compound  case  method  remark  absolute electrostatic potential energy difference between the vacuum regions on either side of the slab [eV]
freestanding (100)-oriented antipolar Pbca Hf0.5Zr0.5O2 thin film with a thickness of 6 cation layers  indexed on a 10.0 × 5.2 × 5.1 Å cell, Hf and Zr in alternate planes, with 1 HF taken up on each face per 27 Å² cell  r²SCAN+rVV10  not checked against measurements; sensitive to the arrangement of H  0.02